Computed values

Ba2Ag2In3 (C2/m) by r2SCAN -> bandwidth of hyperbolic dispersion 0.00 eV, interband ε2 averaged over 800–2500 nm 32
ScZrGa6 (P4/mmm) by r2SCAN -> bandwidth of hyperbolic dispersion 0.00 eV, interband ε2 averaged over 800–2500 nm 37
YPt2Al2 (I4/mmm) by r2SCAN -> bandwidth of hyperbolic dispersion 0.00 eV, interband ε2 averaged over 800–2500 nm 36
CuC5O2N2H3Br (Pmc2_1) by r²SCAN+rVV10 -> bandwidth of hyperbolic dispersion 0.66 eV, interband ε2 averaged over 800–2500 nm 0.11